Calculated properties

Compound & Space group & Case & Functional & Remark & Result \\
\hline
fluorite-type Sn$_{2}$Pt & - & Lu$_\text{Pt}$, 1 in 8 & rev-vdW-DF2 & - & electronic density of states near the Fermi level (within about 0.4 eV) 0.398 states/eV per atom \\
GaSe & P-6m2 & Ti substituting for Ga (site 1 of 2), 1 in 16 & rVV10 & - & net spin magnetisation per cell 1 Bohr magnetons; maximum local spin moment 0.692 Bohr magnetons \\
Nb$_{3}$Hf$_{5}$CN$_{7}$ & Pm & C$_\text{i}^{0}$, 32-atom cell & HSE06 hybrid DFT & - & electronic density of states near the Fermi level (within about 0.4 eV) 0.262 states/eV per atom \\
KRbH$_{2}$I$_{4}$ & I422 & - & HSE06 hybrid DFT & - & θ$_{D}$ from elastic constants 110.0 K \\
Au$_{2}$CoLa$_{5}$ & Pbam & - & r2SCAN meta-GGA & - & heat of formation -0.49 eV per atom \\
WNb$_{2}$Se$_{2}$S$_{4}$ & Cm & - & DFT-LDA & doubtful: it includes the strain energy of another functional's geometry & mixing energy relative to Nb$_{2}$WSe$_{6}$ and Nb$_{2}$WS$_{6}$ in the C2/m structure 6.701 meV atom⁻¹ \\
Rb2ScAgF6 & I4/mmm & - & HSE12s & - & calculated largest energy gap near the Fermi level 5.587 eV; calculated energy gap between occupied and unoccupied states 5.587 eV \\
Au$_{3}$Rb$_{2}$CsSbAs & R3m & - & OFR2 & - & calculated E$_{g}$ 1.24 eV \\
IrP$_{2}$ & P2$_{1}$/c & (010)-oriented surface, 5.8 Å film & rev-vdW-DF2 & - & ionization energy 5.53 eV \\
Y2Ni2Sn & Immm & (010) surface, 8.3 Å film & HSE06 hybrid DFT & doubtful: it includes the strain energy of another functional's geometry & surface energy per unit area 1.29 J m⁻² \\
Al$_{4}$CuNiW$_{2}$ & Pmmm & - & r2SCAN meta-GGA & - & cell volume per atom 13.8 A^3/atom \\
Ra$_{2}$TeF$_{2}$ & I4/mmm & (100)-oriented surface, 6.6 Å film & DFT (PBEsol) & - & surface energy per unit area 0.81 J m⁻² \\
VMoTaO6 & P-421m & (100) surface, 9.5 Å film & WC & doubtful: it includes the strain energy of another functional's geometry & surface energy per unit area 1.51 J m⁻² \\
AgGa2AsS2 & F222 & - & HSE06 hybrid DFT & - & calculated E$_{g}$ 1.20 eV \\
Pb$_{5}$Mg$_{2}$S$_{5}$Se$_{2}$ & Cm & Te$_\text{S}$ (site 5 of 5), 1 in 15 & r2SCAN meta-GGA & - & calculated largest energy gap near the Fermi level 0.539 eV; calculated energy gap between occupied and unoccupied states 0.539 eV \\
AlBaP$_{2}$O$_{8}$ & P-3m1 & - & SevenNet-l3i5 (machine-learned potential) & - & heat of formation -2.55 eV per atom \\